DFT results

LDA+SOC run on NbTaC2 in P321 finished: mean density of states in a window of roughly ±0.4 eV centred on EF = 0.560 states/eV per atom
PBE+SOC run on Ga2NP in P3m1 finished: mean density of states in a window of roughly ±0.4 eV centred on EF = 0.073 states/eV per atom
DFT (LDA) run on NbMo3 in R-3m finished: mean density of states in a window of roughly ±0.4 eV centred on EF = 0.530 states/eV per atom
DFT (r2SCAN) run on A15 HgZr3 finished: mean density of states in a window of roughly ±0.4 eV centred on EF = 0.699 states/eV per atom
DFT (r2SCAN) run on CuNiRh in P3m1 finished: mean density of states in a window of roughly ±0.4 eV centred on EF = 0.897 states/eV per atom, spin polarisation in the vicinity of the Fermi level = -50.39 %, maximum local spin moment = 0.801 μ_B
optB86b-vdW run on Al3Li in I4/mmm finished: mean density of states in a window of roughly ±0.4 eV centred on EF = 0.338 states/eV per atom
DFT-PBEsol run on MoCr in Cmmm, m/n superlattice, m = 1, n = 1 finished: mean density of states in a window of roughly ±0.4 eV centred on EF = 0.815 states/eV per atom, Drude ħω_p (rms average over x, y and z) = 7.527 eV, mean ρ0 × λ over crystal directions = 5.773 10⁻¹⁶ Ω m²
rev-vdW-DF2 run on Ta2Zr2Si3Ge in Pm finished: mean density of states in a window of roughly ±0.4 eV centred on EF = 0.488 states/eV per atom
DFT-PBEsol run on Ti2MoWSe2S2 in P3m1, 1 + 1 superlattice finished: mean density of states in a window of roughly ±0.4 eV centred on EF = 0.686 states/eV per atom
DFT (LDA) run on PbSn in P4/mmm, m/n superlattice, m = 1, n = 1 (remark: doubtful: the k-mesh, or the interpolation on it, may be too coarse) finished: mean density of states in a window of roughly ±0.4 eV centred on EF = 0.502 states/eV per atom
DFT-PBEsol run on Pd2LaGe2 in I4/mmm finished: mean density of states in a window of roughly ±0.4 eV centred on EF = 0.567 states/eV per atom
DFT (LDA) run on Y2CF in R-3m finished: mean density of states in a window of roughly ±0.4 eV centred on EF = 0.349 states/eV per atom
DFT-PBEsol run on AgLi in R-3m, m/n superlattice, m = 1, n = 1 finished: mean density of states in a window of roughly ±0.4 eV centred on EF = 0.323 states/eV per atom, Drude ħω_p (rms average over x, y and z) = 7.782 eV, ħω_p,ab = 8.291 eV, unscreened plasma frequency along c = 6.646 eV, mean ρ0 × λ over crystal directions = 8.815 10⁻¹⁶ Ω m², in-plane ρ0 × λ (⊥ c) = 7.991 10⁻¹⁶ Ω m²
DFT-PBE run on NbTaCN in Pmm2, m/n superlattice, m = 3, n = 3 finished: mean density of states in a window of roughly ±0.4 eV centred on EF = 0.531 states/eV per atom
DFT-PBEsol run on Al2Cr2MoNbC2 in P3m1, m/n superlattice, m = 1, n = 1 finished: mean density of states in a window of roughly ±0.4 eV centred on EF = 0.661 states/eV per atom
DFT (LDA) run on Ga4PAsSb2 in Cm finished: mean density of states in a window of roughly ±0.4 eV centred on EF = 0.058 states/eV per atom
RPBE run on Zr2Ti2NbWN6 in P3m1, 2 + 2 superlattice finished: mean density of states in a window of roughly ±0.4 eV centred on EF = 0.425 states/eV per atom
DFT-PBEsol run on CuCo in P-3m1 finished: mean density of states in a window of roughly ±0.4 eV centred on EF = 0.650 states/eV per atom, spin polarisation in the vicinity of the Fermi level = -48.96 %, maximum local spin moment = 1.726 μ_B
DFT (LDA) run on CuNiCo2 in P2/m finished: mean density of states in a window of roughly ±0.4 eV centred on EF = 1.255 states/eV per atom, spin polarisation in the vicinity of the Fermi level = -60.99 %, maximum local spin moment = 1.568 μ_B
DFT-PBEsol run on ReScSr2O6 in Fm-3m finished: mean density of states in a window of roughly ±0.4 eV centred on EF = 0.391 states/eV per atom
DFT (LDA) run on NiCoPt2Fe2Mn2 in Pc, m/n superlattice, m = 2, n = 2 (remark: doubtful: the average over energy may be far from the value at the Fermi level itself, and can even change the other way) finished: mean density of states in a window of roughly ±0.4 eV centred on EF = 1.291 states/eV per atom
vdW-DF run on PdIr in P4/mmm, m/n superlattice, m = 1, n = 1 finished: mean density of states in a window of roughly ±0.4 eV centred on EF = 1.472 states/eV per atom, Drude ħω_p (rms average over x, y and z) = 7.129 eV, ħω_p,ab = 7.263 eV, unscreened plasma frequency along c = 6.853 eV, mean ρ0 × λ over crystal directions = 5.228 10⁻¹⁶ Ω m², in-plane ρ0 × λ (⊥ c) = 5.257 10⁻¹⁶ Ω m²
DFT (LDA) run on Ni2Co2GeSi3 in Pm finished: mean density of states in a window of roughly ±0.4 eV centred on EF = 0.351 states/eV per atom
DFT (r2SCAN) run on MoVN2 in P-3m1 finished: mean density of states in a window of roughly ±0.4 eV centred on EF = 0.462 states/eV per atom
DFT-PBE run on Hf3CN in R-3 finished: mean density of states in a window of roughly ±0.4 eV centred on EF = 0.552 states/eV per atom
RPBE run on NiFeSeTe in P-6m2, m/n superlattice, m = 2, n = 2 finished: mean density of states in a window of roughly ±0.4 eV centred on EF = 0.988 states/eV per atom, spin polarisation in the vicinity of the Fermi level = -34.81 %, maximum local spin moment = 2.340 μ_B
DFT-PBEsol run on WTaGeSi3 in Cm finished: mean density of states in a window of roughly ±0.4 eV centred on EF = 0.241 states/eV per atom
DFT-PBEsol run on InGaSbBi in R3m, 4 + 4 superlattice finished: mean density of states in a window of roughly ±0.4 eV centred on EF = 0.123 states/eV per atom
vdW-DF-cx run on WNbSe4 in P-6m2 finished: mean density of states in a window of roughly ±0.4 eV centred on EF = 0.402 states/eV per atom
DFT-PBE run on PdNiTe2Se2 in P2, 2 + 2 superlattice finished: mean density of states in a window of roughly ±0.4 eV centred on EF = 0.516 states/eV per atom
DFT (LDA) run on TaMoS4 in P-6m2 (remark: doubtful) finished: mean density of states in a window of roughly ±0.4 eV centred on EF = 0.332 states/eV per atom
RPBE run on TiHf in P-6m2, m/n superlattice, m = 1, n = 1 finished: mean density of states in a window of roughly ±0.4 eV centred on EF = 1.177 states/eV per atom